Computed values

DFT (r2SCAN) predicts that NbRh3Ge2 (space group P4/mmm) has a ΔE_f of -0.4 eV/atom. optB86b-vdW gives Mg2SrO3 (space group Immm, No. 71) a ΔE_f of -2.9 eV/atom. SCAN predicts that Ga2AlPN2 (space group P3m1) (remark: doubtful: it includes the strain energy of another functional's geometry) has a ΔE_f of -0.5 eV/atom. RPA@r²SCAN gives Ta2NiAu (space group P4mm) a ΔE_f of -0.1 eV/atom.